When an O atom (bonded to 1 In, 1 Ga and 1 Zn; 2.81 Å from the defect) at an O vacancy holding one H (charge -1; as H on metal; the missing O was bonded to 2 In and 1 Ga; nearest metals Ga at 1.7 Å, In at 2.6 Å, Ga at 3.2 Å, Zn at 3.3 Å and In at 3.5 Å) in low-density a-InGaZnO4 (ρ = 4.75 g/cm³) is calculated with HSE06 on r²SCAN geometries (remark: such values missed their lab check; a learned potential made the glass; it may ionize in a larger cell; metals trap two of the electrons, and in HSE06 such forms are almost never as stable as charge +1), the ¹⁷O quadrupole coupling constant (C_Q) is 5.58 MHz.